Simulation summary

crystal & system & method & remark & result \\
\hline
bare Ru(0001) slab & N atom (in C10H24N3W; bonded to 2 C and W) of reacted W(NtBu)2(NMe2)2 (split into C10H24N3W (on Ru) and C2H6N (on Ru)), surface coverage 0.63 nm⁻² & r2SCAN ΔSCF on r2SCAN+rVV10 geometries & not checked against measurements; other products may be lower & core-level N 1s binding-energy shift (relative to N bonded to 2 C and W in gaseous W(NtBu)2(NMe2)2, after adding the adsorbate-free surface's work function) -0.10 eV; initial-state part of the N 1s shift (relative to N bonded to 2 C and W in gaseous W(NtBu)2(NMe2)2, after adding the adsorbate-free surface's work function) 1.84 eV; final-state (screening) part of the N 1s shift (relative to N bonded to 2 C and W in gaseous W(NtBu)2(NMe2)2, after adding the adsorbate-free surface's work function) -1.94 eV \\
β-Si3N4(0001) with 6.0 NH2 and 6.0 NH per nm² & N atom (in C9H24HfN3; bonded to 2 C and Hf; accepting an H bond from N; one of 3 alike) of the adsorbed product of the step N-H* + Hf(NEtMe)4 → N-Hf(NEtMe)3* + HNEtMe, coverage 0.67 per nm² & r2SCAN ΔSCF on r2SCAN+rVV10 geometries & not checked against measurements; the product may have lower forms & N 1s core-level shift relative to N bonded to 2 C and one Hf in gas-phase Hf(NEtMe)4 -1.48 eV; nitrogen 1s chemical shift (initial-state part only) vs. N bonded to 2 C and Hf in gas-phase tetrakis(ethylmethylamino)hafnium -0.70 eV; ΔBE_final-state(N 1s) relative to N bonded to 2 C and Hf in TEMAHf(g) -0.78 eV \\
wurtzite GaN & nitrogen-on-gallium antisite (N$_{Ga}$), charge +2, atom: N with 3 Ga at 1.86 to 1.88 Å, 2.7 Å from the defect & PBEsol ΔSCF on r2SCAN geometries & such values missed their lab check & N 1s binding energy shift with respect to the pristine bulk -0.74 eV \\
α-cristobalite SiO2(101) with 4.9 single silanols per nm² & N atom (in C4H14N3Sn; bonded to 2 H and Sn; accepting an H bond from O) of the adsorbed product of the step O-Sn(NMe2)3* + NH3 → O-Sn(NH2)(NMe2)2* + HNMe2 (earlier: Sn(NMe2)4 binds at O-H and loses NMe2 as HNMe2), coverage 0.61 per nm² & HSE06 ΔSCF on r2SCAN+rVV10 geometries & not checked against measurements; the product may have lower forms & nitrogen 1s core-electron binding energy shift (ΔCEBE) from N bonded to 3 H in gaseous NH$_{3}$ -0.74 eV \\
TiN(111)–orthorhombic Hf$_{0.5}$Zr$_{0.5}$O$_{2}$–TiN(111) sandwich structure with its oxygen content raised by 5.6 atoms/nm² & N atom (bonded to 6 Ti at 2.08 to 2.15 Å; 3.0 Å from the defect's centre; 1.1 Å into the electrode from the electrode's outer plane that the polarization points away from) at an O vacancy (1.3 Å outside the electrode's outer plane that the polarization points away from) in a stack & PBEsol ΔSCF on r2SCAN geometries & atoms' shifts narrowly missed their lab check; one small model of the interface; the oxide has a head-to-head domain wall & change in the same atom's N 1s binding energy on introducing the defect -0.09 eV; N 1s initial-state shift referenced to the same atom without the defect -0.07 eV; N 1s chemical shift due to final-state effects, relative to the same atom in the defect-free system -0.02 eV \\
hydroxylated (-111) surface of monoclinic HfO$_{2}$ with 2.3 terminal and 2.3 bridging OH groups per nm² & N atom (bonded to N and O) of intact adsorbed N2O, surface coverage 0.76 nm⁻² & HSE06 ΔSCF on r2SCAN+rVV10 geometries & not checked against measurements; less sure, as electrons probably drifted into a level that the hole pulls down & core-level N 1s binding-energy shift (relative to N bonded to N and O in gaseous N2O) -1.44 eV \\
Mo(110) surface with a 1/2 ML (2×1) oxygen overlayer in threefold sites & N atom (bonded to N, and to 2 Mo of the surface) of intact adsorbed N2O, surface coverage 0.89 nm⁻² & r2SCAN ΔSCF on r2SCAN+rVV10 geometries & not checked against measurements; at best metastable, as a reacted form is lower & N 1s binding energy shift relative to N bonded to N in gas-phase N$_{2}$O, after adding the work function of the adsorbate-free surface -6.22 eV; N 1s core-level shift in the initial-state approximation (referenced to N bonded to N in gas-phase N$_{2}$O, with the pre-adsorption work function added) -0.97 eV; N 1s final-state shift with respect to N bound to N in gas-phase N$_{2}$O after addition of the adsorbate-free substrate's work function -5.25 eV \\
wurtzite AlN & yttrium at the aluminum position (Y$_{Al}$), charge 0, atom: N with 4 Al at 1.92 to 1.95 Å and 1 Y at 2.92 Å, 2.9 Å from the defect & PBEsol ΔSCF on r2SCAN geometries & such values missed their lab check & N 1s binding energy shift with respect to the pristine bulk 0.29 eV \\
Ir(111), with a quarter layer of O in fcc hollows (2×2) & N atom (in C10H28N5Ta; bonded to 2 C and Ta; N-C 1.32 to 1.47 Å, N-Ta 2.23 Å) of reacted Ta(NMe2)5 (split into C10H28N5Ta (on Ir and O) and 2 × H (on Ir)), coverage 0.98 per nm² & PBEsol ΔSCF on r2SCAN+rVV10 geometries & not checked against measurements; other products may be lower & N 1s BE shift (adsorbate-free surface WF added, ref. avg. of inequivalent N atoms bonded to 2 C and Ta in PDMAT gas) 0.40 eV \\
SiO$_{2}$/Si$_{3}$N$_{4}$ stack (structure 2) & N atom (bonded to 1 H at 1.01 Å and 3 Si at 1.77 to 2.02 Å; 2.6 Å from the defect's centre; 3.0 Å into the amorphous Si3N4 from the interface) at an N dangling bond (backed by two Si) (charge -1; 1.3 Å into the amorphous Si3N4 from the interface) in a stack & HSE06 ΔSCF & atoms' shifts narrowly missed their lab check; one small model of the interface & core-level shift (CLS) of N 1s from its mean binding energy inside the pristine (defect-free) amorphous Si$_{3}$N$_{4}$ -0.67 eV \\